{"compound": "RbGdMnSe3", "space_group": "Cmcm", "method": "r²SCAN+rVV10", "Gd quadrupolar coupling constant C_Q (absolute value) [MHz]": 217, "highest nuclear quadrupole resonance frequency of gadolinium [MHz]": 112, "principal EFG component V_zz at the Mn site [×10²¹ V/m²]": -3.29, "quadrupole asymmetry parameter for manganese": 0.12, "Mn quadrupolar coupling constant C_Q (absolute value) [MHz]": 26.2, "highest nuclear quadrupole resonance frequency of manganese [MHz]": 7.85}
{"compound": "ScNiAs₂", "space_group": "P4/nmm", "method": "DFT (r2SCAN)", "Ni quadrupolar coupling constant C_Q (absolute value) [MHz]": 12.0, "highest nuclear quadrupole resonance frequency of nickel [MHz]": 5.98}
{"compound": "Mg30CoAlO32", "space_group": "P4/mmm", "method": "r²SCAN+U", "Al quadrupolar coupling constant C_Q (absolute value) [MHz]": 8.40, "highest nuclear quadrupole resonance frequency of aluminum [MHz]": 2.52}
{"compound": "Mn₂AlSi", "space_group": "I4/mmm", "method": "DFT (r2SCAN)", "Al quadrupolar coupling constant C_Q (absolute value) [MHz]": 7.22, "highest nuclear quadrupole resonance frequency of aluminum [MHz]": 2.17, "principal EFG component V_zz at the Si site [×10²¹ V/m²]": -0.37, "quadrupole asymmetry parameter for silicon": 0.00}
{"compound": "LaCo₂Ru", "space_group": "R3m", "method": "DFT (r2SCAN)", "Ru quadrupolar coupling constant C_Q (absolute value) [MHz]": 96.5, "highest nuclear quadrupole resonance frequency of ruthenium [MHz]": 28.9}
{"compound": "Sr₂CrUO₆", "space_group": "P2₁/c", "method": "r²SCAN+U", "Cr quadrupolar coupling constant C_Q (absolute value) [MHz]": 0.518, "highest nuclear quadrupole resonance frequency of chromium [MHz]": 0.270}
{"compound": "LaPt2Zn3", "space_group": "P6/mmm", "method": "DFT (r2SCAN)", "Zn quadrupolar coupling constant C_Q (absolute value) [MHz]": 24.1, "highest nuclear quadrupole resonance frequency of zinc [MHz]": 6.81}
{"compound": "MnNi₇As₂", "space_group": "I4/mmm", "method": "DFT (r2SCAN)", "As quadrupolar coupling constant C_Q (absolute value) [MHz]": 1.37, "highest nuclear quadrupole resonance frequency of arsenic [MHz]": 0.684}